First-principles data

Within r²SCAN, Fe on Ga's site next to interstitial H in β-Ga2O3 (C2/m) (on the Ga site with 6 O neighbours at a mean 2.00 Å, net spin 4 μB at charge +2 and 5 μB at charge +1) (remark: the pair isn't bound at some charges; such energies were too low in their lab check) is found to have a vertical emission energy if radiative (electron capture at charge +2) of 1.76 eV.